| Formula | Symmetry | System | Method | Remark | Result |
|---|---|---|---|---|---|
| monoclinic La3Cu2Cd4 | C2/m | - | vdW-DF3-opt2 | doubtful: it includes the strain energy of another functional's geometry | formation energy -0.28 eV per atom |
| RuAl2 | Fddd | +3.6% uniaxial strain along [010], other dimensions held | r2SCAN | - | energy relative to the unstrained cell 17.31 meV/atom; uniaxial stress, positive in tension 10.61 GPa |